First-principles data

[r²SCAN+rVV10] bond-switching model of amorphous SiO2 at normal density, reaction Si-O + NH3 → Si-NH2 + H-O of one molecule with one Si-O bond, IS, molecule beside a single 1.63 Å bond chosen for low ETS, 4 O around the attacked Si and 2 Si around the leaving O, whose other bond lies at 133° to this one (remark: the glass is a bond-switching model; other bonds change too): Si–O distance for the scissile bond (attacked to departing atom) = 1.64 Å, separation between the Si under attack and the incoming molecule's N = 5.15 Å, r(N_mol···H_transferred) = 1.02 Å, leaving O–transferred H separation = 4.31 Å
[r²SCAN+rVV10] fluorosilicate glass (SiOF) with 7% F (modelled as Si36F8O68), reaction Si-O + H2 → Si-H + H-O of one molecule with one Si-O bond, at one 1.62 Å bond picked for a low transition state, with the attacked Si bonded to 1 F and 3 O, and the leaving O to 2 Si at an angle of 122° to the bond, in the product (remark: the glass is a bond-switching model): Si–O distance for the scissile bond (attacked to departing atom) = 2.61 Å, distance from the molecule-derived attacking H to the attacked Si site = 1.46 Å, H···H distance (attacking atom of the molecule to transferred atom) = 2.75 Å, leaving O–transferred H separation = 0.97 Å